DFT results

Q: What does DFT-r2SCAN give for triclinic Y5N4 in P-1?
A: The magnetization M is 0.00 μB/atom.

Q: What does DFT-r2SCAN give for MnCo2Ir in Pmmm?
A: The magnetization M is 1.25 μB/atom.

Q: What does DFT-r2SCAN give for orthorhombic Co2Ni2PdAs in Cmcm?
A: The magnetization M is 0.73 μB/atom.

Q: What does DFT-HSE06 give for monoclinic MnFeF6 in C2/c?
A: The magnetization M is 0.00 μB/atom.

Q: What does DFT-r2SCAN give for monoclinic Cu4MgO3 in Pm?
A: The magnetization M is 0.00 μB/atom.

Q: What does DFT-r2SCAN give for Y2In3N5 in R3m?
A: The magnetization M is 0.00 μB/atom.

Q: What does r2SCAN+rVV10 give for tetragonal BiCuTiO4 in P4mm?
A: The magnetization M is 0.00 μB/atom.

Task: estimate the DFT-r2SCAN result for tetragonal LaFeGa5Ge in P4mm.
Answer: magnetization M 0.00 μB/atom

Task: estimate the r2SCAN+U result for rhombohedral CrMoO3 in R-3.
Answer: magnetization M 0.00 μB/atom

Q: What does DFT-r2SCAN give for ZnAl3O5 in R-3m?
A: The magnetization M is 0.00 μB/atom.

Q: What does DFT-r2SCAN give for CaRu2O5 in Cmcm?
A: The magnetization M is 0.00 μB/atom.

Q: What does DFT-r2SCAN give for orthorhombic Pd5Ag2Si3 in Pmc21?
A: The magnetization M is 0.00 μB/atom.